Calculated properties

- ErInTe2 in R-3m: r2SCAN+rVV10 ρ 6.80 g/cm3, ΔE vs. competing phases 21 meV atom⁻¹
- scheelite lutetium orthovanadate, (0 0 1) surface plane: r2SCAN surface energy 0.9 J/m²
- MnGaF₅ in C2/c: HSE06 calculated electronic band gap 4.8 eV
- CaCu₂O₄ in I4₁/a: derived from a search for surface states (r2SCAN) (remark: may differ on a face or cut of like energy) semilocal E_g(surface)/E_g(bulk) 91 %
- Bi₇ZrGe₈Te₂₀ in P3m1: r2SCAN+D4 enthalpy of formation -0.2 eV/atom
- Zr₃Zn₃N in Fd3̄m: PBEsol enthalpy of formation -0.8 eV/atom
- Nb₂₄B₁₆P in I4/m, without spin polarization: r2SCAN enthalpy of formation -0.6 eV/atom
- NdRh3Sb2 in C2/m: r2SCAN volume 20 Å3/atom
- cadmium thiogermanate in Cc: r2SCAN ρ 4.53 g/cm3, ΔE vs. competing phases 1 meV atom⁻¹, energy of cohesion 3.04 eV/atom [measured: density = 4.67 g/cm³ (monoclinic, calculated from X-ray cell)]
- Cd31MnSe32 in P-1: r2SCAN (remark: the magnetic order is undecided) largest atomic magnetic moment 4.46 Bohr magnetons, μ_0M 0.04 T, min(E_non-FM) − E_FM 0.0 meV per magnetic atom
- rhombohedral BiAlO3 in R3c, interstitial Ga: r2SCAN, against HSE06's band edges depth of the donor charge transition level from the CBM 0.27 eV, acceptor level position above E_v 3.87 eV, ionization energy of the deepest defect level, measured from the nearer band edge 1.10 eV
- SrIn₂Bi₂ in P6₃/mmc: r2SCAN+rVV10 bulk modulus 37 GPa
- zirconium mononitride in P6₃/mmc: r2SCAN modulus of elasticity in shear 160 GPa, Young's modulus (Y) 396 GPa [measured: ZrN (NaCl type, Fm-3m): shear modulus = 159 GPa; ZrN (fcc, Fm-3m): Young's modulus = 510 GPa]
- ordered CuGa₀.₅Al₀.₅Te₂ in C2: r2SCAN+rVV10 volume 27 Å3/atom
- Gd₂₄Ga₇BO₄₈ in Cm: HSE06 calculated electronic band gap 5.3 eV
- antiperovskite Sr3PbO in Pm-3m, (100) surface: r2SCAN+rVV10 surface energy 0.9 J/m²